DFT results

With r2SCAN+rVV10, we obtain for inverse spinel CuFe₂O₄ (Imma, #74) a calculated energy band gap of 0.53 eV.

With HSE06, we obtain for PbFCl-type LaOCl a calculated energy band gap of 5.65 eV.

With r2SCAN, we obtain for rhombohedral Y₃Zn₃N₅ (R3m, #160) a calculated energy band gap of 0.91 eV.

Calculations on hexagonal Mo₂ZnN (P6₃mc, #186) with r2SCAN yield a calculated energy band gap of 0.00 eV.

With r2SCAN, we obtain for cubic perovskite BaRuO₃ (non-spin-polarized) a calculated energy band gap of 0.00 eV.

Calculations on orthorhombic CsGaO₂ (Ima2, #46) with HSE06 yield a calculated energy band gap of 4.91 eV.

When RbCl (Fm-3m) is measured, the band gap is 8.29 eV. With G0W0 with spin-orbit coupling, we obtain for RbCl (Pm-3m) a calculated energy band gap of 8.32 eV.

With HSE06, we obtain for orthorhombic TlCuThSe₃ (Cmcm, #63) a calculated energy band gap of 2.53 eV.

With r2SCAN, we obtain for cubic ScCoNiAl (F4̄3m, #216) a calculated energy band gap of 0.00 eV.

With r2SCAN, we obtain for tetragonal Sr₂Mn₂CuAs₂O₂ (I4̄m2, #119) a calculated energy band gap of 0.00 eV.

Experiment gives Si (Cmcm) a band gap of 1.35 eV (Si24, quasi-direct). With LAK, we obtain for open-framework Si (Si24) (Cmcm, #63) a calculated energy band gap of 1.04 eV.

Calculations on orthorhombic K₂LiYBi₂ (Pmc2₁, #26) with r2SCAN+rVV10 yield a calculated energy band gap of 1.74 eV.